initially clean AlN(101̄0) with 9.7 adsorbed HCl molecules per nm², removal of one surface atom as AlCl3(g), simulation cell with a 0.93 nm² cross-section parallel to the surface / rev-vdW-DF2//r2SCAN+rVV10 (remark: not checked against measurements; a rebuilt layer, which a real surface needn't reach; an upper bound) / energy cost of removal at the easiest site found, with any ligands abstracted from the surface 0.74 eV
4H-SiC(0001̄) terminated by one H per top-layer C atom, after adsorption of 3.1 HCl nm⁻², removal of one surface atom as SiCl3(g), simulation cell with a 0.98 nm² cross-section parallel to the surface / r2SCAN+rVV10 (remark: not checked against measurements; a rebuilt layer, which a real surface needn't reach; an upper bound; on the hexagonally stacked one of this polytype's two terraces) / energy cost of removal at the easiest site found, with any ligands abstracted from the surface 3.56 eV
initially bare anatase TiO2(001), after adsorbing 10.9 HCl per nm², removal of one surface atom as TiCl4(g), 1.28 nm² cell / RPBE//r2SCAN+rVV10 (remark: not checked against measurements; a rebuilt layer, which a real surface needn't reach; an upper bound; the starting surface has a lower form) / energy cost of removal at the easiest site found, with any ligands abstracted from the surface -0.27 eV
rearranged form of amorphous Si3N4 with F and NH, after adsorbing 5.2 HF per nm², removal of one surface atom as SiF4(g), 1.16 nm² cell / HSE06//r2SCAN+rVV10 (remark: not checked against measurements; a rebuilt layer, which a real surface needn't reach; an upper bound; one patch of a glass that a learned potential made) / energy cost of removal at the easiest site found, with any ligands abstracted from the surface 2.77 eV
α-quartz SiO2(10-10) with 7.6 vicinal silanols per nm², after adsorbing 3.1 HF per nm², removal of one surface atom as H2O(g), simulation cell with a 1.31 nm² cross-section parallel to the surface / r2SCAN+rVV10 (remark: not checked against measurements; an upper bound) / energy cost of removal at the easiest site found, with any ligands abstracted from the surface 0.64 eV
initially clean SrO-terminated tetragonal SrTiO₃(001) slab with 5.0 HCl per square nanometre adsorbed, removal of one surface atom as H2O(g), simulation cell with a 1.21 nm² cross-section parallel to the surface / rev-vdW-DF2//r2SCAN+rVV10 (remark: not checked against measurements; a rebuilt layer, which a real surface needn't reach; an upper bound) / energy cost of removal at the easiest site found, with any ligands abstracted from the surface 1.70 eV
hydroxylated MgO(111), with 13.1 bridging OH per nm², after adsorbing 6.6 HCl per nm², removal of one surface atom as MgCl2(g), 0.92 nm² cell / RPBE//r2SCAN+rVV10 (remark: not checked against measurements; a rebuilt layer, which a real surface needn't reach; an upper bound) / energy cost of removal at the easiest site found, with any ligands abstracted from the surface 1.71 eV
initially bare In0.5Ga0.5As(110), after adsorbing 12.3 Cl per nm², removal of one surface atom as AsCl3(g), 1.46 nm² cell / RPBE//r2SCAN+rVV10 (remark: not checked against measurements; a rebuilt layer, which a real surface needn't reach; an upper bound; the alloy is an ordered stand-in) / energy cost of removal at the easiest site found, with any ligands abstracted from the surface 1.29 eV
O adsorbed on clean GaAs(110), coverage 13.3 nm⁻², removal of one surface atom as Ga(g), simulation cell with a 1.35 nm² cross-section parallel to the surface / HSE06//r2SCAN+rVV10 (remark: not checked against measurements; a rebuilt layer, which a real surface needn't reach; an upper bound) / energy cost of removal at the easiest site found, with any ligands abstracted from the surface 5.91 eV
initially bare Ru(10-10), after adsorbing 6.5 Cl per nm², removal of one surface atom as RuCl4(g), 0.92 nm² cell / rev-vdW-DF2//r2SCAN+rVV10 (remark: not checked against measurements; an upper bound; its electronic state is in doubt; r2SCAN+rVV10's magnetism here may be an artefact) / energy cost of removal at the easiest site found, with any ligands abstracted from the surface 9.05 eV
Ge(111) terminated with 1 ML H (one per top Ge atom) and carrying an extra 9.6 H/nm², removal of one surface atom as GeH4(g), simulation cell with a 1.25 nm² cross-section parallel to the surface / rev-vdW-DF2//r2SCAN+rVV10 (remark: not checked against measurements; a rebuilt layer, which a real surface needn't reach; an upper bound) / energy cost of removal at the easiest site found, with any ligands abstracted from the surface 1.02 eV
Si(100)-(2×1) passivated with one H per dimer atom (two per dimer) at an adsorbed HF coverage of 5.1 per nm², removal of one surface atom as SiF4(g), simulation cell with a 1.18 nm² cross-section parallel to the surface / rev-vdW-DF2//r2SCAN+rVV10 (remark: not checked against measurements; a rebuilt layer, which a real surface needn't reach; an upper bound) / energy cost of removal at the easiest site found, with any ligands abstracted from the surface 2.52 eV
initially clean diamond(100)-(2×1) with symmetric dimers after adsorption of 4.0 Cl atoms per nm², removal of one surface atom as CCl4(g), simulation cell with a 1.01 nm² cross-section parallel to the surface / r2SCAN+rVV10 (remark: not checked against measurements; an upper bound; its electronic state is in doubt; r2SCAN+rVV10's magnetism here may be an artefact) / energy cost of removal at the easiest site found, with any ligands abstracted from the surface 10.23 eV
initially bare Au(100), after adsorbing 8.9 S per nm², removal of one surface atom as Au(g), 1.34 nm² cell / RPBE//r2SCAN+rVV10 (remark: not checked against measurements; a rebuilt layer, which a real surface needn't reach; an upper bound) / energy cost of removal at the easiest site found, with any ligands abstracted from the surface 2.21 eV
F-adsorbed Ag(100) (θ = 24.1 F/nm², initially adsorbate-free surface), removal of one surface atom as Ag(g), simulation cell with a 1.33 nm² cross-section parallel to the surface / RPBE//r2SCAN+rVV10 (remark: not checked against measurements; a rebuilt layer, which a real surface needn't reach; an upper bound) / energy cost of removal at the easiest site found, with any ligands abstracted from the surface 2.16 eV
initially adsorbate-free p(2×2) buckled-dimer Si₀.₅Ge₀.₅(100), bearing 9.8 adsorbed O atoms per nm², removal of one surface atom as SiO(g), simulation cell with a 1.23 nm² cross-section parallel to the surface / RPBE//r2SCAN+rVV10 (remark: not checked against measurements; a rebuilt layer, which a real surface needn't reach; an upper bound; one random arrangement of the alloy) / energy cost of removal at the easiest site found, with any ligands abstracted from the surface 3.66 eV
Br-adsorbed W(110) (θ = 14.2 Br/nm², initially adsorbate-free surface), removal of one surface atom as WBr4(g), simulation cell with a 0.85 nm² cross-section parallel to the surface / r2SCAN+rVV10 (remark: not checked against measurements; a rebuilt layer, which a real surface needn't reach; an upper bound) / energy cost of removal at the easiest site found, with any ligands abstracted from the surface 0.08 eV
initially clean monoclinic WO₃(001) with 2.8 HCl per nm² adsorbed, removal of one surface atom as H2O(g), simulation cell with a 1.08 nm² cross-section parallel to the surface / r2SCAN+rVV10 (remark: not checked against measurements; an upper bound) / energy cost of removal at the easiest site found, with any ligands abstracted from the surface 1.30 eV
I adsorbed on clean InP(110), coverage 4.1 nm⁻², removal of one surface atom as InI(g), simulation cell with a 1.47 nm² cross-section parallel to the surface / RPBE//r2SCAN+rVV10 (remark: not checked against measurements; a rebuilt layer, which a real surface needn't reach; an upper bound) / energy cost of removal at the easiest site found, with any ligands abstracted from the surface 1.59 eV
S adsorbed on clean TiN(100), coverage 2.8 nm⁻², removal of one surface atom as TiS(g), simulation cell with a 0.71 nm² cross-section parallel to the surface / rev-vdW-DF2//r2SCAN+rVV10 (remark: not checked against measurements; a rebuilt layer, which a real surface needn't reach; an upper bound) / energy cost of removal at the easiest site found, with any ligands abstracted from the surface 7.27 eV
I-adsorbed Ir(100) (θ = 0.9 I/nm², initially adsorbate-free surface), removal of one surface atom as Ir(g), simulation cell with a 1.18 nm² cross-section parallel to the surface / RPBE//r2SCAN+rVV10 (remark: not checked against measurements; an upper bound) / energy cost of removal at the easiest site found, with any ligands abstracted from the surface 6.85 eV
reconstructed clean β-Ga₂O₃(010) surface after replacement of 7.3 O atoms per nm² with 2 F each, removal of one surface atom as GaF3(g), simulation cell with a 1.37 nm² cross-section parallel to the surface / RPBE//r2SCAN+rVV10 (remark: not checked against measurements; a rebuilt layer, which a real surface needn't reach; an upper bound) / energy cost of removal at the easiest site found, with any ligands abstracted from the surface 2.26 eV
F-adsorbed Rh(100) (θ = 20.9 F/nm², initially adsorbate-free surface), removal of one surface atom as RhF(g), simulation cell with a 1.15 nm² cross-section parallel to the surface / rev-vdW-DF2//r2SCAN+rVV10 (remark: not checked against measurements; a rebuilt layer, which a real surface needn't reach; an upper bound; its electronic state is in doubt; r2SCAN+rVV10's magnetism here may be an artefact) / energy cost of removal at the easiest site found, with any ligands abstracted from the surface 5.27 eV
rearranged form of bare C54-TiSi2(001), after adsorbing 15.3 S per nm², removal of one surface atom as SiS(g), 1.57 nm² cell / RPBE//r2SCAN+rVV10 (remark: not checked against measurements; a rebuilt layer, which a real surface needn't reach; an upper bound) / energy cost of removal at the easiest site found, with any ligands abstracted from the surface 1.94 eV